Simulation summary

ZrP2O6F2 (P-3m1) by HSE06+D3(BJ) => computed minimum direct band gap 6.103 eV
C30H32N2O2 (P-1), at 1 GPa by HSE06+D3(BJ) => computed minimum direct band gap 1.549 eV
Cd4Mg2SeTe5 (Cm, #8) by revPBE0 => computed minimum direct band gap 2.556 eV
Sr2BiNbO6 (C2/m, #12) by HSE06 => computed minimum direct band gap 3.110 eV